We ran hybrid DFT (HSE06) on GaKTe2 (space group I-42d, #122) and found that its a is 7.843 Å, its unit-cell parameter c is 9.590 Å, its density ρ is 4.099 g/cm³, its nearest-neighbor distance averaged over all atoms is 2.848 Å and its average distance between Ga and its 4 nearest neighbours is 2.629 Å.
We ran DFT (PBEsol) on the (1 0 0) surface of PdPt2Ti2 (space group P4/mbm, #127) (7.3 Å thick) and found that its E_vac − EF is 4.44 eV.
We ran TM on Ir substituting for Pt (4-fold site) in Pd3Pt2NiGe3 (space group Pm) (1 in 8) (remark: doubtful: it includes the strain energy of another functional's geometry) and found that its substitution energy is 0.60 eV.
We ran DFT (PBEsol) on In2ZnMg6 (space group P-62m, #189) and found that its cell volume per atom is 21.3 A^3/atom.